Simulation summary

Crystal & Space group & System & Theory & Remark & Result \\
\hline
ordered Ga$_{0.4}$Al$_{0.6}$P & I$\bar{4}$m2 & at 3 GPa & hybrid DFT (HSE06) & - & lowest optical phonon at the zone centre (negative if imaginary) 92.42 cm⁻¹ \\
Ga5 Ir1 Sc1 & P4/mmm & - & DFT (PBEsol) & - & elastic constant C33 173.3 GPa; elastic constant C44 43.58 GPa; Poisson's ratio (Hill average) 0.330; longitudinal speed of sound in a polycrystal 4.411 km/s; transverse speed of sound in a polycrystal 2.223 km/s; elastic Debye temperature 289.9 K \\
Ba2 O9 V3 & P2$_{1}$ & +1% biaxial strain in the (001) plane, other dimensions held & hybrid DFT (HSE06) & - & magnetic moment 0.07 μB/atom \\
Ba1 In2 P2 & P6$_{3}$/mmc & - & PET-OMat-S (machine-learned potential) & - & bulk modulus 46 GPa \\
O8 Si2 Ta1 Y1 & I$\bar{4}$ & - & DFT (LDA) & doubtful: it includes the strain energy of another functional's geometry & formation energy -3.36 eV/atom \\
Rh3 Sb1 & I4/mmm & - & hybrid DFT (HSE06) & - & formation energy -0.38 eV/atom \\
GaAl2PAs2 & I-4m2 & -2% uniaxial strain along [001] & SCAN & - & calculated band gap 1.62 eV \\
Co1 Ni4 Zr1 & F$\bar{4}$3m & at 2.5 GPa & DFT (r2SCAN) & - & density of states within about 0.2 eV of the Fermi level 0.648 states/eV per atom; spin polarisation near the Fermi level -45.59 %; largest spin moment on one atom 1.835 μB \\
ordered In$_{0.25}$Ga$_{0.75}$As & I$\bar{4}$2m & at 3 GPa & DFT (r2SCAN) & without LO-TO splitting & highest zone-center phonon 282 cm-1 \\
Ba2 La4 O7 S1 & R3m & +4.5% biaxial strain in the (0001) plane & DFT (r2SCAN) & - & volume 22.9 Å³/atom \\
Ba1 Ca1 In2 O2 Sr4 & I4/mmm & +3.38% shear strain between [001] and [100] & MACE-MPA-0 (machine-learned potential) & without LO-TO splitting & highest zone-center phonon 252 cm-1 \\
Co1 Cu1 Ti1 W1 & Pmmm & - & HSEsol & - & calculated band gap 0.00 eV \\
Rb2 S4 Sc1 Y1 & P$\bar{3}$m1 & - & GW (G₀W₀@r2SCAN) & - & calculated band gap 3.83 eV \\
Al6 As7 Ga1 & I$\bar{4}$m2 & - & DFT (PBEsol) & - & lowest optical phonon at the zone centre (negative if imaginary) 51.96 cm⁻¹; mean electronic relative permittivity 10.01; mean lattice thermal conductivity at 300 K 38.87 W/(m K); lattice thermal conductivity across the c axis at 300 K 45.06 W/(m K); mean lattice thermal conductivity at 300 K with a single isotope of each element 39.05 W/(m K); long-wavelength refractive index (mean over directions) 3.164 \\
3R-MoSSe & - & at 4 GPa & rev-vdW-DF2 & - & lowest optical phonon at the zone centre (negative if imaginary) 210.8 cm⁻¹ \\
Hf1 Pt1 S8 Sn2 & C2/m & +1.5% biaxial strain in the (100) plane & BEEF-vdW & - & energy relative to the unstrained cell 1.913 meV/atom; mean in-plane stress, positive in tension 0.880 GPa \\